When the etch step (*Ge)SiH2Cl + HF(g) + H2O(g) → *GeH + H2O(g) + SiH2ClF(g) (HF breaking the last Si-Ge back bond, with H2O as the proton's relay) on Ge(111), with one H on each top Ge atom (1.25 nm² cell) is calculated with r²SCAN+rVV10 (remark: its k-points omit Γ, so the gap may be too wide), the calculated initial thin-slab band gap including surface states is 1.49 eV and the calculated electronic band gap of the thin slab model at the end of the step, including surface states, with any evolved gas removed is 1.49 eV.

We ran r²SCAN+rVV10 on the etch step (*Si)(*SiH)2SiI + I2(g) → (*Si)(*SiH)SiI2 + *SiHI (I2 breaking the Si-Si chain bond) on (110) surface of silicon with every outermost atom terminated by a single hydrogen atom (supercell cross-section 1.25 nm²) (remark: its k-points omit Γ, so the gap may be too wide) and found that its calculated initial thin-slab band gap including surface states is 2.07 eV and its calculated post-reaction thin-slab bandgap (products adsorbed, surface states included) is 1.63 eV.

When the etch step (*Ge)(*Si)(*SiH)Ge(OH) + H2O(g) → (*Ge)(*SiH)Ge(OH)2 + *SiH (H2O breaking the Ge-Si back bond) on Si0.5Ge0.5(100)-(2×1), with one H on each dimer atom (at the Ge that starts bonded to O at 1.81, Si at 2.40, Si at 2.48 and Ge at 2.45 Å, whose 2.40 Å bond breaks, 1.22 nm² cell) is calculated with r²SCAN+rVV10 (remark: its k-points omit Γ, so the gap may be too wide; one random arrangement of the alloy), the calculated initial thin-slab band gap including surface states is 1.65 eV, the calculated band gap of the thin slab at the transition state, including surface states is 1.45 eV and the calculated post-reaction thin-slab bandgap (products adsorbed, surface states included) is 1.76 eV.